Simulation summary

Q: What does ωB97M-V/C-PCM//B3LYP-D4 give for VO(OH)2–OVO(OH)2 + H2O (aqueous V–O cleavage, V2O5 cluster model) (neat H₂O, hydrolytic route, 3 added explicit H₂O) (remark: this method missed its lab check; the change with temperature is unreliable; the metal has fewer neighbors than in many solids, so may react far more easily than its film; the metal may hold too few waters; ωB97M-V's barriers on metals are below measured ones; forms with a further bridge, which can be much lower, were left out)?
A: The log₁₀(k_TST/s⁻¹) per bond (pure H₂O, 80 °C) is 3.8 and the log₁₀(k_TST/s⁻¹) per bond (pure H₂O, 160 °C) is 3.6.

Task: estimate the PBE0-D3(BJ)/SMD//B3LYP-D4 result for the aqueous cleavage of the Si-Si bond of SiF3-SiH2BH3⁻ (a cluster model of boron-doped silicon) by F⁻ (3 further explicit waters, etchant at 1 mol/L, associative path) (remark: this method missed its lab check; the change with temperature is unreliable; continuum solvation is poor at so high a charge; a lower path may exist).
Answer: log10 of the pseudo-first-order Eyring rate constant per bond in s⁻¹ at 80 °C and 1 mol/L etchant -8.3

Q: What does LC-ωPBE-D3(BJ)/SMD//B3LYP-D4 give for the aqueous cleavage of the In-O bond of In(OH)2(H2O)-OIn(OH)2(H2O) (a cluster model of In2O3) by oxalic acid (3 further explicit waters, etchant at 1 mol/L, a path on which the metal first binds the new group) (remark: this method missed its lab check; the change with temperature is unreliable; the metal has fewer neighbors than in many solids, so may react far more easily than its film; the metal may hold too few waters; ωB97M-V's barriers on metals are below measured ones; forms with a further bridge, which can be much lower, were left out)?
A: The log10 of the pseudo-first-order Eyring rate constant per bond in s⁻¹ at 80 °C and 1 mol/L etchant is 4.2.

Task: estimate the r²SCAN-D4/SMD//B3LYP-D4 result for aqueous In-As scission with OH⁻ as the etching species (In(OH)2(H2O)-AsH2 cluster for InAs) (hydrolytic pathway, 1 M etchant, 3 added explicit waters) (remark: this method missed its lab check; the metal has fewer neighbors than in many solids, so may react far more easily than its film; the metal may hold too few waters; ωB97M-V's barriers on metals are below measured ones).
Answer: log10 of the pseudo-first-order Eyring rate constant per bond in s⁻¹ at 25 °C and 1 mol/L etchant -4.6

Task: estimate the ωB97M-V/C-PCM//B3LYP-D4 result for the HF2⁻-induced splitting of the Si–N bond of the water-solvated silicon nitride cluster SiF3-N(SiH3)2 (cluster-continuum, 1 added explicit waters, etchant at 1 M, addition–elimination via an adduct) (remark: this method missed its lab check; the change with temperature is unreliable; with so few waters the barrier may be far off; ωB97M-V's Si-N barriers are far below those from measured etch rates).
Answer: log10 of the pseudo-first-order Eyring rate constant per bond in s⁻¹ at 80 °C and 1 mol/L etchant 5.7

Q: What does PBE0-D3(BJ)/SMD//B3LYP-D4 give for the rupture of the Si–Br bond of the post-halogen-etch silicon model cluster Si(SiH3)3–Br by HF(aq) (1 M etchant, 4 more waters treated explicitly, associative channel) (remark: this method missed its lab check; the change with temperature is unreliable; rough, as its top isn't a saddle)?
A: The log10 of the pseudo-first-order Eyring rate constant per bond in s⁻¹ at 80 °C and 1 mol/L etchant is 6.1.

Q: What does r²SCAN-D4/SMD//B3LYP-D4 give for the wet step in which aqueous HF2⁻ breaks the Sn-O bond of Sn(CH3)2(OH)-OSn(OH)2CH3 (tin-oxo resist cluster model) (3 additional explicit waters, etchant concentration 1 mol/L, via initial coordination of the entering group to the metal) (remark: this method missed its lab check; the change with temperature is unreliable; the metal has fewer neighbors than in many solids, so may react far more easily than its film; the metal may hold too few waters; ωB97M-V's barriers on metals are below measured ones; forms with a further bridge, which can be much lower, were left out)?
A: The log10 of the pseudo-first-order Eyring rate constant per bond in s⁻¹ at 80 °C and 1 mol/L etchant is 7.3.

Q: What does PBE0-D3(BJ)/SMD//B3LYP-D4 give for the aqueous oxidation of the Si-H bond of Si(SiH3)(CH3)(OH)-H (a cluster model of silicon with carbon) by peracetic acid (extra explicit H2O: 3, etchant: 1 mol/L, reaction type: multistep oxidation) (remark: this method missed its lab check; the change with temperature is unreliable)?
A: The log10 of the pseudo-first-order Eyring rate constant per bond in s⁻¹ at 80 °C and 1 mol/L etchant is -3.2.

Task: estimate the ωB97M-V/C-PCM//B3LYP-D4 result for Si-N bond breaking in silicon nitride (modeled by the cluster Si(OH)F2-NHSiH3) by an aqueous etchant of HF plus H3PO4 (1 M pre-complexed etchant, +3 explicit H2O, associative route) (remark: this method missed its lab check; the change with temperature is unreliable; ωB97M-V's Si-N barriers are far below those from measured etch rates).
Answer: log10 of the per-bond transition state theory rate in s⁻¹ at 80 °C with 1 M preformed etchant complex 3.7 and log10 of the per-bond transition state theory rate in s⁻¹ at 160 °C with 1 M preformed etchant complex 3.5

Task: estimate the ωB97M-V/C-PCM//B3LYP-D4 result for the aqueous oxidation of the Si-H bond of Si(OH)-H on an edge of a ten-atom cage cut from silicon and capped with H, as on a (100) face (a cluster model of silicon) by H2O2 with NH3 (3 further explicit waters, etchant at 1 mol/L, its parts already together, multistep oxidation) (remark: this method missed its lab check; the change with temperature is unreliable; probably too high, as this functional overestimates saddles with a long O-O bond).
Answer: log10 of the per-bond transition state theory rate in s⁻¹ at 80 °C with 1 M preformed etchant complex -1.1

Task: estimate the r²SCAN-D4/SMD//B3LYP-D4 result for aqueous HF/H3O⁺ cleavage of the B-N bond of the B(NH2)2-NHB(NH2)2 cluster, a model of boron nitride (1 M pre-complexed etchant, +3 explicit H2O, associative route) (remark: this method missed its lab check; the change with temperature is unreliable; probably overstates the barrier, as another protonated group would leave first).
Answer: log10 of the per-bond transition state theory rate in s⁻¹ at 80 °C with 1 M preformed etchant complex 1.8

Task: estimate the ωB97M-V/C-PCM//B3LYP-D4 result for aqueous Si-O scission with OH⁻ as the etching species (Si(OH)3-OSiH3 cluster for SiO2) (1 M etchant, 6 more waters treated explicitly, associative channel) (remark: this method missed its lab check; the change with temperature is unreliable).
Answer: log10 of the pseudo-first-order Eyring rate constant per bond in s⁻¹ at 80 °C and 1 mol/L etchant 4.4

Task: estimate the ωB97M-V/C-PCM//B3LYP-D4 result for the reaction of HCl with SnF3–OSn(OH)3 (model compound for SnO2) that cleaves the Sn–O linkage in aqueous solution (pathway with the new ligand coordinating to the metal first, 3 additional explicit waters, preformed etchant complex at 1 mol/L) (remark: this method missed its lab check; the change with temperature is unreliable; the metal has fewer neighbors than in many solids, so may react far more easily than its film; the metal may hold too few waters; ωB97M-V's barriers on metals are below measured ones; forms with a further bridge, which can be much lower, were left out).
Answer: log10 of the per-bond transition state theory rate in s⁻¹ at 80 °C with 1 M preformed etchant complex 1.9

Q: What does PBE0-D3(BJ)/SMD//B3LYP-D4 give for the reaction of H2SO4 with MoO2(OH)–OMoO2OH (model compound for MoO3) that cleaves the Mo–O linkage in aqueous solution (pathway with the new ligand coordinating to the metal first, 3 additional explicit waters, preformed etchant complex at 1 mol/L) (remark: this method missed its lab check; the change with temperature is unreliable; the metal has fewer neighbors than in many solids, so may react far more easily than its film; the metal may hold too few waters; ωB97M-V's barriers on metals are below measured ones; forms with a further bridge, which can be much lower, were left out)?
A: The log10 of the per-bond transition state theory rate in s⁻¹ at 80 °C with 1 M preformed etchant complex is 3.1 and the log10 of the per-bond transition state theory rate in s⁻¹ at 160 °C with 1 M preformed etchant complex is 2.8.

Q: What does LC-ωPBE-D3(BJ)/SMD//B3LYP-D4 give for the aqueous cleavage of the Si-C bond of SiH-CH2 at a corner of the cage Si4(CH2)6, whose other corners bear H (a cluster model of SiC) by HF (microsolvated by 3 additional H2O, c(etchant) = 1 mol/L, direct path without an adduct) (remark: this method missed its lab check; the change with temperature is unreliable)?
A: The log10 of the pseudo-first-order Eyring rate constant per bond in s⁻¹ at 80 °C and 1 mol/L etchant is -16.9.

Task: estimate the PBE0-D3(BJ)/SMD//B3LYP-D4 result for the oxidation of the Ge–Si bond in SiGe (modeled by the cluster Ge(OH)3-SiH3) by H2O2 combined with HF in aqueous solution (1 mol dm⁻³ preassociated etchant, 3 further water molecules treated explicitly, oxidation in more than one elementary step) (remark: this method missed its lab check; the change with temperature is unreliable; ωB97M-V's barriers for Ge and SiGe are far above those from measured etch rates).
Answer: log10 of the per-bond transition state theory rate in s⁻¹ at 80 °C with 1 M preformed etchant complex 2.9

Task: estimate the ωB97M-V/C-PCM//B3LYP-D4 result for the aqueous cleavage of the In-O bond of InCl2(H2O)-OIn(OH)2(H2O) (a cluster model of In2O3) by HF with H3O⁺ (3 further explicit waters, etchant at 1 mol/L, its parts already together, a path on which the metal first binds the new group) (remark: this method missed its lab check; the change with temperature is unreliable; the metal has fewer neighbors than in many solids, so may react far more easily than its film; the metal may hold too few waters; ωB97M-V's barriers on metals are below measured ones; forms with a further bridge, which can be much lower, were left out).
Answer: log10 of the per-bond transition state theory rate in s⁻¹ at 80 °C with 1 M preformed etchant complex 5.3

Q: What does r²SCAN-D4/SMD//B3LYP-D4 give for the scission of the B–O bond in the borosilicate glass model cluster B(OH)2-OSi(OH)3 by aqueous OH⁻ (1 M etchant, 6 more waters treated explicitly, associative channel) (remark: this method missed its lab check; the change with temperature is unreliable)?
A: The log10 of the pseudo-first-order Eyring rate constant per bond in s⁻¹ at 80 °C and 1 mol/L etchant is 7.2.

Task: estimate the r²SCAN-D4/SMD//B3LYP-D4 result for aqueous-phase rupture of the Si-H bond of the Si model Si(SiH3)(OH)2-H by F⁻ accompanied by NH4⁺ (1 M pre-complexed etchant, +3 explicit H2O, associative route) (remark: this method missed its lab check; the change with temperature is unreliable).
Answer: log10 of the per-bond transition state theory rate in s⁻¹ at 80 °C with 1 M preformed etchant complex 5.2

Q: What does LC-ωPBE-D3(BJ)/SMD//B3LYP-D4 give for F⁻-induced Ga–O bond scission in the Ga2O3 model cluster Ga(OH)2(H2O)-OGa(OH)2(H2O) in water (3 additional explicit waters, etchant concentration 1 mol/L, via initial coordination of the entering group to the metal) (remark: this method missed its lab check; the change with temperature is unreliable; the metal has fewer neighbors than in many solids, so may react far more easily than its film; the metal may hold too few waters; ωB97M-V's barriers on metals are below measured ones; forms with a further bridge, which can be much lower, were left out)?
A: The log10 of the pseudo-first-order Eyring rate constant per bond in s⁻¹ at 80 °C and 1 mol/L etchant is 5.8.

Q: What does r²SCAN-D4/SMD//B3LYP-D4 give for aqueous-phase HF attack cleaving the Hf–N linkage of the Hf(OH)3-NHHf(OH)3 cluster representing an oxidized hafnium nitride surface (3 additional explicit waters, etchant concentration 1 mol/L, via initial coordination of the entering group to the metal) (remark: this method missed its lab check; the change with temperature is unreliable; the metal has fewer neighbors than in many solids, so may react far more easily than its film; the metal may hold too few waters; ωB97M-V's barriers on metals are below measured ones; forms with a further bridge, which can be much lower, were left out)?
A: The log10 of the pseudo-first-order Eyring rate constant per bond in s⁻¹ at 80 °C and 1 mol/L etchant is 4.2.

Q: What does LC-ωPBE-D3(BJ)/SMD//B3LYP-D4 give for wet-etch cleavage of the Si-O bond of Si(C6H5)(OH)2-OSiH3 by OH⁻ in water (cluster stand-in for a low-k film or silane monolayer) (1 M etchant, 3 more waters treated explicitly, associative channel) (remark: this method missed its lab check; the change with temperature is unreliable)?
A: The log10 of the pseudo-first-order Eyring rate constant per bond in s⁻¹ at 80 °C and 1 mol/L etchant is 5.5.

Task: estimate the r²SCAN-D4/SMD//B3LYP-D4 result for Ti–N bond scission in TiF3-NH2 (oxidized Ti nitride surface cluster) by aqueous H2O2 with retention of the O–O bond (3 additional explicit waters, etchant concentration 1 mol/L, via initial coordination of the entering group to the metal) (remark: this method missed its lab check; the change with temperature is unreliable; the metal has fewer neighbors than in many solids, so may react far more easily than its film; the metal may hold too few waters; ωB97M-V's barriers on metals are below measured ones).
Answer: log10 of the pseudo-first-order Eyring rate constant per bond in s⁻¹ at 80 °C and 1 mol/L etchant 6.7

Q: What does ωB97M-V/C-PCM//B3LYP-D4 give for Sn-O bond breaking in Sn(OH)3-OIn(OH)2(H2O) by aqueous H3PO4, as a cluster model of an oxide of In, Ga, Zn or Sn (IGZO, ITO and the like) (3 additional explicit waters, etchant concentration 1 mol/L, via initial coordination of the entering group to the metal) (remark: this method missed its lab check; the change with temperature is unreliable; the metal has fewer neighbors than in many solids, so may react far more easily than its film; the metal may hold too few waters; ωB97M-V's barriers on metals are below measured ones; forms with a further bridge, which can be much lower, were left out)?
A: The log10 of the pseudo-first-order Eyring rate constant per bond in s⁻¹ at 80 °C and 1 mol/L etchant is 1.8 and the log10 of the pseudo-first-order Eyring rate constant per bond in s⁻¹ at 160 °C and 1 mol/L etchant is 3.7.

Q: What does ωB97M-V/C-PCM//B3LYP-D4 give for the aqueous cleavage of the Si-O bond of Si(OH)F2-OH by HO2⁻ (keeping its O-O bond) (1 M etchant, 3 more waters treated explicitly, associative channel) (remark: this method missed its lab check; the change with temperature is unreliable)?
A: The log10 of the pseudo-first-order Eyring rate constant per bond in s⁻¹ at 80 °C and 1 mol/L etchant is -0.5.

Q: What does DLPNO-CCSD(T)/CBS//B3LYP-D4 plus ωB97M-V/SMD solvation give for silicon–fluorine bond scission in Si(OH)3-F on reaction with OH⁻ under aqueous conditions (no explicit water beyond the model, etchant concentration 1 mol·L⁻¹, associative mechanism) (remark: this method missed its lab check; the change with temperature is unreliable; with so few waters the barrier may be far off)?
A: The log10 of the pseudo-first-order Eyring rate constant per bond in s⁻¹ at 80 °C and 1 mol/L etchant is 3.9.

Q: What does LC-ωPBE-D3(BJ)/SMD//B3LYP-D4 give for the reaction of H3PO4 with GaCl2(H2O)–NHGa(OH)2(H2O) (model compound for GaN) that cleaves the Ga–N linkage in aqueous solution (3 additional explicit waters, etchant concentration 1 mol/L, via initial coordination of the entering group to the metal) (remark: this method missed its lab check; the change with temperature is unreliable; the metal has fewer neighbors than in many solids, so may react far more easily than its film; the metal may hold too few waters; ωB97M-V's barriers on metals are below measured ones; forms with a further bridge, which can be much lower, were left out)?
A: The log10 of the pseudo-first-order Eyring rate constant per bond in s⁻¹ at 80 °C and 1 mol/L etchant is 3.2 and the log10 of the pseudo-first-order Eyring rate constant per bond in s⁻¹ at 160 °C and 1 mol/L etchant is 4.0.

Q: What does ωB97M-V/C-PCM//B3LYP-D4 give for the aqueous cleavage of the Si-C bond of Si(OH)F2-CH2SiH3 (a cluster model of SiC or SiCO) by OH⁻ with N(CH3)4⁺ (3 further explicit waters, etchant at 1 mol/L, its parts already together, associative path) (remark: this method missed its lab check; the change with temperature is unreliable)?
A: The log10 of the per-bond transition state theory rate in s⁻¹ at 80 °C with 1 M preformed etchant complex is -6.3.

Q: What does r²SCAN-D4/SMD//B3LYP-D4 give for the reaction of H3PO4 with SiF3–OSi(OH)3 (model compound for SiO2) that cleaves the Si–O linkage in aqueous solution (no explicit water beyond the model, etchant concentration 1 mol·L⁻¹, associative mechanism) (remark: this method missed its lab check; the change with temperature is unreliable)?
A: The log10 of the pseudo-first-order Eyring rate constant per bond in s⁻¹ at 80 °C and 1 mol/L etchant is 3.2 and the log10 of the pseudo-first-order Eyring rate constant per bond in s⁻¹ at 160 °C and 1 mol/L etchant is 3.2.

Q: What does ωB97M-V/C-PCM//B3LYP-D4 give for Sn–N bond scission in Sn(OH)3-NHSn(OH)3 (oxidized Sn nitride surface cluster) by aqueous HF in the presence of H3O⁺ (pathway with the new ligand coordinating to the metal first, 3 additional explicit waters, preformed etchant complex at 1 mol/L) (remark: this method missed its lab check; the change with temperature is unreliable; the metal has fewer neighbors than in many solids, so may react far more easily than its film; the metal may hold too few waters; ωB97M-V's barriers on metals are below measured ones; forms with a further bridge, which can be much lower, were left out)?
A: The log10 of the per-bond transition state theory rate in s⁻¹ at 80 °C with 1 M preformed etchant complex is 0.6.

Task: estimate the ωB97M-V/C-PCM//B3LYP-D4 result for the aqueous cleavage of the Ge-Si bond of GeH2-Si on an edge of a ten-atom cage cut from silicon and capped with H, as on a (100) face, with Si elsewhere (a cluster model of SiGe) by OH⁻ (microsolvated by 3 additional H2O, c(etchant) = 1 mol/L, direct path without an adduct) (remark: this method missed its lab check; the change with temperature is unreliable; ωB97M-V's barriers for Ge and SiGe are far above those from measured etch rates).
Answer: log10 of the pseudo-first-order Eyring rate constant per bond in s⁻¹ at 80 °C and 1 mol/L etchant -5.1

Q: What does LC-ωPBE-D3(BJ)/SMD//B3LYP-D4 give for the Si(GeH3)(SiH3)(OH)-GeH3 + CH3C(O)OOH reaction in water (Si-Ge bond oxidation, cluster model of SiGe) (extra explicit H2O: 3, etchant: 1 mol/L, reaction type: multistep oxidation) (remark: this method missed its lab check; the change with temperature is unreliable; ωB97M-V's barriers for Ge and SiGe are far above those from measured etch rates)?
A: The log10 of the pseudo-first-order Eyring rate constant per bond in s⁻¹ at 80 °C and 1 mol/L etchant is -4.6.